Computed values

- Au2SiS3 (P21/c): r2SCAN+rVV10, at 300 K with vibrations vibrationally corrected r²SCAN volume at 300 K 24.39 Å³ per atom
- keithconnite (Pd20Te7): r2SCAN meta-GGA bulk modulus 124 GPa
- InAsO4 (Cmcm): r2SCAN meta-GGA r2SCAN-BTE phonon thermal conductivity at 300 K, maximised over all directions 13.12 W/m-K, r2SCAN isotope effect P = (κ_pure − κ_nat)/κ_nat on the lattice thermal conductivity at 300 K 0.09 %
- Bi2O2(SO4) (C2/c): Boltzmann equation in r2SCAN r2SCAN BTE coherent share of κ_lat at 300 K 35.74 %, ratio of largest to smallest principal lattice thermal conductivity at 300 K from the phonon Boltzmann equation at the r²SCAN level 1.97, minimum over directions of the lattice thermal conductivity κl at 300 K from r2SCAN Boltzmann transport 0.88 W/m-K, mean relative phonon linewidth at 300 K (BTE, r2SCAN) 6.76 %, average lattice thermal conductivity at 300 K (r2SCAN) 1.28 W/m-K
- NaPdF3 (P-1): r2SCAN meta-GGA crystallographic density Dx 4.43 g/cc, energy relative to the most stable decomposition products 5 meV atom⁻¹, crystal binding energy relative to isolated atoms 3.62 eV per atom
- Rh2TeO6 (Pnnm): r2SCAN+U crystallographic density Dx 7.32 g/cc, energy relative to the most stable decomposition products -4 meV atom⁻¹
- AuS (C2/m): HSE06 with spin-orbit coupling E_inv (HSE06, negative for inverted bands) 1.78 eV, bandgap calculated using HSE06 with SOC 0.55 eV, HSE06 topological band gap 0.00 eV
- Ag6Au7 (R-3m): r2SCAN, with independent particles optical constant k of the film at 193 nm 1.11, refractive index n of the film at 193 nm 1.26
- Ti4C3N (R-3m), spin-orbit: if heavy: r2SCAN meta-GGA phonon-limited resistivity at 300 K along the most conductive direction (r2SCAN, with any spin-orbit correction) 11.96 μΩ-cm, maximum-to-minimum directional resistivity ratio from r2SCAN with any spin-orbit coupling correction 1.67, r2SCAN Ziman electron-phonon resistivity at 77 K, SOC-corrected where applicable 0.58 μΩ-cm, (1/ρ)(dρ/dT) of the phonon-limited resistivity at 300 K in r2SCAN with any SOC correction 0.522 % per K, τ_Drude(300 K) 18.13 fs, r2SCAN plasma frequency 4.42 eV
- Sr6ZrO8 (Fm-3m): Boltzmann equation in the hybrid HSE06 proportion of lattice thermal conductivity due to interband phonon tunnelling at 600 K (Boltzmann transport, HSE06) 20.26 %, lattice thermal conductivity anisotropy ratio κ_max/κ_min at 600 K (BTE, HSE06) 1.00, smallest principal value of the HSE06 BTE lattice thermal conductivity tensor at 600 K 2.34 W/m-K, HSE06 mean relative line width of the phonon modes at 600 K from the Peierls-Boltzmann equation 6.46 %, orientation-averaged phonon thermal conductivity at 600 K calculated with the HSE06 hybrid functional 2.34 W/m-K
- stannous telluride (R3m): Slack's formula on r2SCAN+rVV10's elastic constants κL (Slack, 300 K) 9.4 W/m-K; vs experiment: SnTe (Fm-3m): thermal conductivity = 9.1 W/(m K) (300 K)
- Li4Zn3In (P-4m2): r2SCAN meta-GGA net magnetization 0.0 μ_B/atom
- brownmillerite barium indium oxide: r2SCAN meta-GGA theoretical Kane energy at the minimum direct band gap 0.00 eV
- YGe2 (Cmcm): r2SCAN meta-GGA crystallographic density Dx 6.03 g/cc, energy relative to the most stable decomposition products 33 meV atom⁻¹, crystal binding energy relative to isolated atoms 4.61 eV per atom, DOS at the Fermi level 0.43 per eV per atom
- NiAs-type ScTe (P63/mmc), (10-10) surface: DFT (PBEsol) workfunction 3.8 eV
- Ni2Se (Cmcm): r2SCAN meta-GGA square root of the Fermi-surface average of v_F² 3.16 10⁵ m/s, plasma energy along the a direction 3.74 eV, ħω_p,b 1.65 eV, ħω_p,c 4.07 eV
- Sc3Cu4Si4 (Immm): r2SCAN meta-GGA bulk modulus 129 GPa
- SO2F2 (P41212): BSE on r2SCAN X-ray linear dichroism (XLD) at the fluorine K edge 2.28 Mb, E_CBM − E_peak for the first F K-edge XANES peak (BSE) 5.7 eV
- NaCd2InTe4 (I-42m): a thermal average over PBEsol's bands (fitted to HSE06's, with spin-orbit coupling) HSE06 conductivity effective mass of electrons 0.152 m_e
- anti-bixbyite trimagnesium dinitride: an optimally tuned hybrid theoretical band gap Eg 3.2 eV; vs experiment: band gap = 2.8 eV (anti-bixbyite)
- ordered Cd0.5Zn0.5Te (R3m): r2SCAN+rVV10 average volume per atom 32 Å³ per atom
- ZnAlSbTe (Pmn21): r2SCAN with the gap of HSE06, with independent particles optical constant k of the film at 365 nm 1.39, refractive index n of the film at 365 nm 3.93
- BaV4O9 (P2/c): r2SCAN+U shear modulus 53 GPa, Young's modulus of elasticity 132 GPa
- Ni2FeSbO6(10-14) surface (R3): r2SCAN+U (remark: may be polar) surface formation energy 1.6 J/m²
- ScPtIn(11-21) surface (P-62m): r2SCAN meta-GGA surface formation energy 1.2 J/m²
- Mg2HgCdSe4 (I-42m), temperature: 300, mass of: Hg, mass: 65.4: Boltzmann equation in r2SCAN+rVV10, with Hg's mass set to 65.4 wave-like tunneling fraction of the lattice thermal conductivity at 300 K from the Boltzmann transport equation in r2SCAN with the mass of one element altered 4.11 %, relative weight of four-phonon processes in the scattering of heat-conducting phonons at 300 K after changing the mass of one atomic species (r2SCAN Boltzmann transport) 31.1 %, Λ50 at 300 K (phonon BTE, r2SCAN, mass of one element changed) 27.8 nm, a-axis lattice thermal conductivity κ_lat at 300 K with mass substitution on one element (r2SCAN, phonon BTE) 3.52 W/m-K, κL along b at 300 K (r2SCAN, phonon BTE, modified mass for one element) 3.52 W/m-K, κph ∥ c (300 K, phonon BTE, DFT-r2SCAN, modified mass for one element) 2.50 W/m-K
- TlBi2O6(110) surface (P42/mnm): r2SCAN meta-GGA workfunction 6.5 eV
- DyBi2O4Br (P4/mmm): HSE06 hybrid DFT (remark: 4f levels left out) theoretical minimum vertical gap between the valence and conduction bands 2.79 eV
- HfMn3 (P3m1): r2SCAN meta-GGA average volume per atom 16 Å³ per atom
- MgRu2O6 (P42/mnm), (101) surface: r2SCAN meta-GGA surface formation energy 1.3 J/m²
- YHf2B6 (P6/mmm): r2SCAN, for the best-conducting or the mean polarisation (remark: above a zero of ε1 at 1.22 eV that is too damped to count) lowest plasmon energy for the most conductive or the average polarisation 20.56 eV
- In2Se2S (P61): r2SCAN meta-GGA formation energy -0.7 eV per atom